Simulation summary

According to PBEsol on r2SCAN+rVV10 geometries, a SrTiO3–BaTiO3 perovskite superlattice with (111) orientation (1/1 cation-layer stacking, stress-free, R3m symmetry, a_pc ≤ b_pc ≤ c_pc) (remark: not checked against measurements) has a ⟨Z*_aa⟩ of Ti of 6.68 e, a site-averaged b-axis Born effective charge of titanium of 6.68 e, a site-averaged BEC of Ti along c of 6.68 e, a ⟨Z*_aa⟩ of O of -3.12 e, a site-averaged b-axis Born effective charge of oxygen of -3.12 e and a site-averaged BEC of O along c of -3.12 e. At the PBEsol on r2SCAN+rVV10 geometries level, perovskite CaTiO3 with 4 La for Ca and 4 Al for Ti in 8 formula units (one quasi-random cell, stress-free, space group P1, pseudocubic axes a ≤ b ≤ c) (remark: not checked against measurements) shows a ⟨Z*_aa⟩ of Ti of 5.97 e, a site-averaged b-axis Born effective charge of titanium of 5.84 e, a site-averaged BEC of Ti along c of 6.00 e, a ⟨Z*_aa⟩ of Al of 3.36 e, a site-averaged b-axis Born effective charge of aluminum of 3.37 e and a site-averaged BEC of Al along c of 3.38 e. According to PBEsol on r2SCAN+rVV10 geometries, a rutile TiO2 supercell (8 formula units) with 1 Sc substituting for Ti and 1 Cl for O (lowest-energy configuration found, relaxed to zero stress, space group Cm, parent rutile axes with a ≤ b) (remark: not checked against measurements) has a ⟨Z*_aa⟩ of Ti of 5.67 e, a site-averaged b-axis Born effective charge of titanium of 5.59 e, a site-averaged BEC of Ti along c of 6.52 e, a ⟨Z*_aa⟩ of Sc of 4.26 e, a site-averaged b-axis Born effective charge of scandium of 4.30 e and a site-averaged BEC of Sc along c of 5.90 e. According to PBEsol on r2SCAN+rVV10 geometries, Hf-doped SrTiO3 perovskite (1 Hf replacing Ti per 4 f.u.) ((111) film clamped to the lattice of SrRuO3, space group P1, pseudocubic axes a ≤ b ≤ c) (remark: not checked against measurements; for one orientation of the dopants) has a ⟨Z*_aa⟩ of Ti of 6.84 e, a site-averaged b-axis Born effective charge of titanium of 6.83 e, a site-averaged BEC of Ti along c of 6.45 e, a ⟨Z*_aa⟩ of O of -3.08 e, a site-averaged b-axis Born effective charge of oxygen of -3.08 e and a site-averaged BEC of O along c of -3.02 e. At the PBEsol on r2SCAN+rVV10 geometries level, Ca-doped Sr3Ti2O7 (Ruddlesden-Popper phase, 2 Sr replaced per 2 formula units) (lowest arrangement found, stress-free, space group Cc, the ideal Ruddlesden-Popper cell's axes a ≤ b) (remark: not checked against measurements) shows a ⟨Z*_aa⟩ of Ti of 6.88 e, a site-averaged b-axis Born effective charge of titanium of 6.88 e, a site-averaged BEC of Ti along c of 5.81 e, a ⟨Z*_aa⟩ of O of -3.00 e, a site-averaged b-axis Born effective charge of oxygen of -3.00 e and a site-averaged BEC of O along c of -2.81 e. At the PBEsol on r2SCAN+rVV10 geometries level, perovskite SrTiO3 with 1 Hf for Ti in 4 formula units ((111) film at -2% biaxial strain, space group P1, pseudocubic axes a ≤ b ≤ c) (remark: not checked against measurements; for one orientation of the dopants) shows a ⟨Z*_aa⟩ of Ti of 6.85 e, a site-averaged b-axis Born effective charge of titanium of 6.88 e, a site-averaged BEC of Ti along c of 6.59 e, a ⟨Z*_aa⟩ of O of -3.08 e, a site-averaged b-axis Born effective charge of oxygen of -3.09 e and a site-averaged BEC of O along c of -3.05 e. At the PBEsol on r2SCAN+rVV10 geometries level, a (110) superlattice of rutile TiO2 and SiO2 (1 and 3 cation planes in turn, stress-free, space group Pmm2, the ideal rutile cell's axes a ≤ b) (remark: not checked against measurements) shows a ⟨Z*_aa⟩ of Ti of 4.74 e, a site-averaged b-axis Born effective charge of titanium of 4.74 e, a site-averaged BEC of Ti along c of 6.80 e, a ⟨Z*_aa⟩ of Si of 4.15 e, a site-averaged b-axis Born effective charge of silicon of 4.15 e and a site-averaged BEC of Si along c of 4.12 e. According to PBEsol on r2SCAN+rVV10 geometries, perovskite SrTiO3 with 1 Zr for Ti in 4 formula units ((001) film clamped to the lattice of LaNiO3, space group P4, pseudocubic axes a ≤ b) (remark: not checked against measurements; for one orientation of the dopants) has a ⟨Z*_aa⟩ of Ti of 6.97 e, a site-averaged b-axis Born effective charge of titanium of 6.97 e, a site-averaged BEC of Ti along c of 5.40 e, a ⟨Z*_aa⟩ of O of -3.11 e, a site-averaged b-axis Born effective charge of oxygen of -3.11 e and a site-averaged BEC of O along c of -2.75 e.